transition-state theory on rev-vdW-DF2//r2SCAN+rVV10 (no better than guessing on published processes) gives the initial uptake of MoOF4 with no inhibitor on bare Ru(0001) versus amorphous SiO2 with 4.1 OH per nm² (precursor at 10 Pa) (remark: this method missed its lab check on sticking probabilities; first steps on ideal surfaces, not a film's selectivity; one patch of a glass that a learned potential made; the slab has a lower form; this approach missed its lab check on selectivity; uptake on Ru(0001) may be too high) a log10 of the uptake rate on Ru(0001) over that on SiO2 (250 °C) of 0.7.